Computed values

monoclinic intermetallic Ba3Sc2Bi4 in C2/m, (100) plane strained biaxially by +1.5%, remaining dimensions unchanged | PBEsol | theoretical VBM–CBM gap: 0.24 eV
triclinic C28H24N2O4S4 in P-1 | r2SCAN+D4 | theoretical VBM–CBM gap: 1.26 eV
BaZnCd6 in P4/mmm, +1% biaxial strain in the (110) plane | r2SCAN | theoretical VBM–CBM gap: 0.00 eV
hexagonal intermetallic Pd3Al in P63/mmc | PBEsol | theoretical VBM–CBM gap: 0.00 eV
RuPt2AgIr4 in R-3m, on the lattice of RuPt2AgCu4 | r2SCAN | theoretical VBM–CBM gap: 0.00 eV
hexagonal intermetallic U2Zr in P6/mmm | vdW-DF-cx | theoretical VBM–CBM gap: 0.00 eV
trigonal CdHgZn4Te6 (cadmium mercury zinc telluride) in P3m1 | GW (G0W0@r2SCAN) | theoretical VBM–CBM gap: 1.33 eV
A15 V3Au in Pm-3n, +2% [110] uniaxial strain, lateral dimensions fixed | LDA | theoretical VBM–CBM gap: 0.00 eV; vs measured: unstrained V3Au (A15, Pm-3n): band gap 0 eV (a metal, no gap)
Ta2CrAg in P4/mmm | revTPSS | theoretical VBM–CBM gap: 0.00 eV
tetragonal intermetallic Cu7Pb in I4/mmm, at the lattice parameters of Fe7Pb | r2SCAN | theoretical VBM–CBM gap: 0.00 eV
tetragonal Ti2Cu2Co2ZnAl in P-4m2, at the lattice parameters of Ti2Ir2Co2ZnAl | PBEsol | theoretical VBM–CBM gap: 0.00 eV
monoclinic Sr2Mn2CP2 in C2/m | PBEsol+DMFT | theoretical VBM–CBM gap: 0.00 eV
monoclinic PbCd3S4 (lead cadmium sulfide) in Pm, (001) plane strained biaxially by +2.25%, remaining dimensions unchanged | LC-ωPBE | theoretical VBM–CBM gap: 6.19 eV
BeCdZnSe3 in Imm2, -3.6% uniaxial strain along [010], other dimensions held | HSE06 | theoretical VBM–CBM gap: 2.37 eV
orthorhombic intermetallic Mo2IrCo2Pt3 in Pmm2 | HSE06 | theoretical VBM–CBM gap: 0.00 eV
monoclinic Pt3ZnPbSb (platinum zinc lead antimonide) in Cm | HSE06 | theoretical VBM–CBM gap: 0.00 eV
triclinic C4H5Br3O3 in P-1, under an applied pressure of 6 GPa | HSE06+D3 | theoretical VBM–CBM gap: 4.45 eV
monoclinic Ba2Bi2O5 (barium bismuth oxide) in P21/c, +0.75% [010] uniaxial strain | LDA | theoretical VBM–CBM gap: 1.84 eV
orthorhombic Ca2LaPt2PdGa3 in Amm2, under an applied pressure of 6 GPa | HSE12 | theoretical VBM–CBM gap: 0.00 eV
RbLiTeBr4Cl2 in C2, on the lattice of CsLiTeBr4Cl2 | DD-r2SCANH | theoretical VBM–CBM gap: 4.50 eV
monoclinic TiGeSi2O8 in Pm | PBEsol | theoretical VBM–CBM gap: 1.35 eV
zinc blende SiGe | r2SCAN0 | theoretical VBM–CBM gap: 1.84 eV; vs measured: Si0.5Ge0.5 (alloy, amorphous): optical gap 1.45 eV (film, hydrogenated a-Si,Ge:H, about 50 at.% Ge, glow discharge, Tauc plot)
tetragonal Rh4Ir2In2BC in I4/mmm | HSE06 | theoretical VBM–CBM gap: 0.00 eV
cubic Re3Ge (rhenium germanide) in Pm-3n | PBEsol | theoretical VBM–CBM gap: 0.00 eV